1. CoGe3 in Cmce: r²SCAN average Bader volume of Co 11.6 Å^3, average Bader volume of Ge 16.8 Å^3
2. Cu2MnGeTe2S2 in C2: r²SCAN average Bader volume of Cu 15.3 Å^3, average Bader volume of Mn 15.6 Å^3, average Bader volume of Ge 17.2 Å^3, average Bader volume of Te 35.4 Å^3, average Bader volume of S 25.3 Å^3
3. La3Ir2Pd2Sn4 in Immm: r²SCAN average Bader volume of La 23.1 Å^3, average Bader volume of Ir 23.1 Å^3, average Bader volume of Pd 26.4 Å^3, average Bader volume of Sn 24.4 Å^3
4. SrIr4B4 in P42/n: r²SCAN average Bader volume of Sr 16.2 Å^3, average Bader volume of Ir 17.8 Å^3, average Bader volume of B 7.5 Å^3